DFT results

formula; symmetry; system; method; remark; surface energy σ [J m-2]
ScInN2; Pna21; (210) surface; r²SCAN; -; 1.61
intermetallic Mn4FeGa; No. 12; (310) surface plane; r²SCAN; -; 1.78
Ca4Sb2Te; I-42d; (001) surface; r²SCAN; -; 0.68
Li3V6O16 (lithium vanadium oxide); No. 6; (10-4) surface plane; r²SCAN; -; 0.51
Ca5Sn3O; I4/mcm; (112) surface; r²SCAN; -; 0.66
NdGa3; P63/mmc; (30-31) surface; r²SCAN; -; 1.06
Mg8ZnN6 (magnesium zinc nitride); No. 21; (131) surface plane; r²SCAN; may be polar; 0.64
In2AlN3 (indium aluminum nitride); No. 36; (010) surface plane; r²SCAN+rVV10; -; 1.92
MgNi3Rh3P4; P-6m2; (20-21) surface, no spin; r²SCAN; -; 1.26
zirconium triselenide (ZrSe3); No. 11; (10-3) surface plane; r²SCAN+rVV10; -; 0.30
intermetallic Fe4Ga; No. 87; (110) surface plane; r²SCAN; -; 2.16
LiCuGa2Te4 (lithium copper gallium telluride); No. 82; (101) surface plane; r²SCAN+rVV10; -; 0.50
HgCd2SeS2; No. 44; (010) surface plane; r²SCAN+rVV10; -; 0.43
LaNi3Cu2; P6/mmm; (11-20) surface, no spin; r²SCAN; -; 1.72
Pb8Sn7IrTe16 (lead tin iridium telluride); No. 8; (021) surface plane; r²SCAN+rVV10; -; 0.34
Hf3Zr2Si4 (hafnium zirconium silicide); No. 92; (100) surface plane; r²SCAN; -; 2.11
SrLa8MgSi6O26; No. 143; (0001) surface plane; r²SCAN; -; 0.89
intermetallic Pd3InGa2; No. 191; (10-10) surface plane; r²SCAN; -; 1.13
C15 CaAl2; No. 227; (210) surface plane; r²SCAN; -; 1.08
SrAu2SnS4; I222; (001) surface; r²SCAN; -; 0.07
intermetallic TcIr; No. 187; (10-11) surface plane; r²SCAN; -; 3.18
Ba2MgB6O12; R-3; (01-12) surface; r²SCAN; -; 0.62
MgCd2Te3 (magnesium cadmium telluride); No. 9; (010) surface plane; r²SCAN; -; 0.30
intermetallic VBe4; No. 139; (101) surface plane; r²SCAN; -; 2.47
intermetallic Cu5Zn8; No. 217; (100) surface plane; GGA-PBEsol; -; 1.57
intermetallic Ti2VPd; No. 123; (001) surface plane; r²SCAN; -; 1.85
calcium scandate (CaSc2O4); No. 62; (100) surface plane; r²SCAN+rVV10; -; 1.54
intermetallic Ta8Nb3W2; No. 2; (1-22) surface plane; r²SCAN; -; 2.62
intermetallic SrPtIn; No. 62; (101) surface plane; r²SCAN; -; 0.69
intermetallic Ti4VGa3; No. 139; (101) surface plane; r²SCAN; -; 2.15
intermetallic Mo5Cr4; No. 139; (100) surface plane, no spin; DFT-LDA; -; 3.58
Sc5CuIn3; P63/mcm; (0001) surface; r²SCAN+rVV10; -; 1.45